First-principles data

We ran r2SCAN with HSE06's shift on a-Zn–W–Ga–O (26.3 at.% Zn, 8.1 at.% W, 6.1 at.% Ga and 59.6 at.% O) (remark: a learned potential made the glass) and found that its index of refraction (n) for 633 nm light is 1.939.
We ran a learned potential on amorphous Si95Al5 oxide and found that its density ρ is 2.218 g/cm^3, its number density is 66.64 atoms/nm³ and its cation coordination number (average) is 3.993.